Computed values

Calculations on an In atom (bonded to 5 O; 2.55 Å from the defect) at an O vacancy holding two H (charge +2; as one H on metal and a hydroxyl; the missing O was bonded to 2 Ga and 1 Zn; nearest metals Ga at 1.8 Å, Zn at 2.0 Å, Ga at 2.7 Å, Zn at 3.1 Å and Zn at 3.6 Å) in low-density amorphous InGaZnO4 (5.24 g/cm³) with DFT-r2SCAN (remark: not checked against measurements; a learned potential made the glass; without the cell's charged background, about 0.2 eV higher per unit of positive charge; with the core hole its sign may differ) yield a ΔEB(In 1s, initial state) with respect to the pristine-film In average of 0.12 eV and a defect-induced initial-state shift in the In 1s binding energy of the same atom of 0.59 eV.